DFT results

Compound  Space group  Case  Functional  net magnetic moment μ [μ_B/atom]
Ca₂TiCrO₆  No. 123  -  PBEsol  0.20
BaV2P4O14  P-1  -  r2SCAN  0.19
TiVO₄  No. 65  +0.8% (100) biaxial strain  PBEsol  0.17
AuMnSb  No. 119  -  r2SCAN  0.00